Computed values

formula  functional  remark  energy of the highest occupied state relative to the bulk valence-band top [eV]  lowest empty level referenced to the bulk CBM [eV]
the Σ3 (111)[1-10] symmetric tilt grain boundary in rock-salt MgO  r2SCAN  from thin grains and few k-points, so it can be tenths of an eV off  0.36  0.00